Computed values

CHGNet 0.3.0 (machine-learned potential) predicts that CoTe (P63/mmc) has a volume per atom of 17.5 Å3/atom.